Within transition-state theory on r2SCAN+rVV10, the reaction O-H* + HfCp(OMe)3 → O-Hf(C5H5)(OMe)2* + MeOH (HfCp(OMe)3 = (cyclopentadienyl)trimethoxohafnium) at a full inhibitor layer of aniline (bound by aniline + OH* → C6H6N* + H2O; 4.2 per nm²), less one molecule per cell, on amorphous HfO2 with 6.7×10¹⁴ OH/cm² (1.19 nm² cell, gas at 10 Pa) (remark: not checked against measurements; from a constrained structure, not a true saddle; one patch of a glass that a learned potential made; the top may be a constrained point on the way into the layer; with estimated vibrations) is found to have a log10(r_net / s⁻¹) per site at 150 °C, competing reactions neglected of 0.6, a log10(r_net / s⁻¹) per site at 250 °C, competing reactions neglected of 0.0 and a log10(r_net / s⁻¹) per site at 350 °C, competing reactions neglected of -1.5.